Computed values

Calculations on Ba4SbTe2I (I4/mmm, No. 139) with vdW-DF-cx yield a calculated smallest direct gap of 1.015 eV.

With DFT-LDA, we obtain for Y5SiSe4 (I4/m) a density of states within about 0.2 eV of the Fermi level of 0.409 states/eV per atom.

Calculations on La2Pt8NiPd (P63/mmc) with HISS (remark: doubtful: it includes the strain energy of another functional's geometry) yield an energy relative to the P-6m2 order of -0.040 meV/atom.

With MN15-L, we obtain for InAsSSe2 (P3m1) (remark: doubtful) a hole mass (harmonic mean over directions) of 0.569 m_e.

With LDA+U, we obtain for MgLa2MoO6 (R-3, No. 148) a largest spin moment on one atom of 1.400 μB.

With GGA-PBEsol, we obtain for Sc4BSb2 (I4/mmm, No. 139) ((100) biaxial strain, ε = -1%) a volume of 21 Å³ per atom.

Calculations on Mg4Zn3O7 (R-3m, No. 166) with MACE-MPA-0+D3(BJ) (machine-learned potential) yield an elastic constant C44 of 74.48 GPa, a Poisson's ratio (Hill average) of 0.276, a longitudinal speed of sound in a polycrystal of 7.596 km/s, a transverse speed of sound in a polycrystal of 4.226 km/s and an elastic Debye temperature of 658.9 K.

Calculations on Si2CN4 (Aea2, No. 41) with HSE06 hybrid DFT yield a calculated smallest direct gap of 5.864 eV and a hole mass (harmonic mean over directions) of 1.873 m_e.

Calculations on C2H8MgN2O4S2 (P2_1/c, No. 14) (pressurized to 8 GPa) with HSE06+D3 yield a calculated band gap of 4.9 eV.

Calculations on HfTi4C4P (I4/mmm, No. 139) with SCAN+rVV10 yield a calculated band gap of 0.0 eV.

Calculations on MgZnC (P4222) with PET-OMat-S (machine-learned potential) yield a volume of 13 Å³ per atom.

Calculations on Zn2Hg3Te5 (I-4m2, No. 119) with PET-OMat-S+D3(BJ) (machine-learned potential) yield a shear modulus (Hill average) of 15.27 GPa, a Young's modulus (Hill average) of 40.90 GPa, an elastic constant C11 of 66.92 GPa, an elastic constant C12 of 22.90 GPa, an elastic constant C13 of 36.74 GPa and an elastic constant C33 of 53.96 GPa.

Calculations on Ru2Pt4CoCu (C222) with GGA-PBEsol yield a density of states within about 0.2 eV of the Fermi level of 1.120 states/eV per atom, a spin polarisation near the Fermi level of -11.57 %, a shear modulus (Hill average) of 122.2 GPa, a Young's modulus (Hill average) of 319.3 GPa, a Poisson's ratio (Hill average) of 0.306 and a longitudinal speed of sound in a polycrystal of 5.099 km/s.

Calculations on VNi7 (Fm-3m, No. 225) with DFT-LDA (remark: doubtful) yield an energy of formation of -0.1 eV per atom.

With rSCAN, we obtain for CsK5As2 (P3m1) (remark: doubtful: it includes the strain energy of another functional's geometry) an energy of formation of -0.4 eV per atom.

Calculations on BaRhO6Br (P312) with r2SCAN meta-GGA (remark: doubtful: two programs disagree under PBEsol) yield a mean distance to the nearest neighbour of 1.974 Å and a mean distance from the Br site to its 6 nearest neighbours of 1.877 Å.